DFT results

Q: What does rVV10 give for Sb substituting for Pt in SnPtS4 [P-3m1] (1 in 4) (remark: doubtful)?
A: The total magnetization of the cell is 0.297 μ_B and the highest spin magnetic moment among all atomic sites is 0.025 μ_B.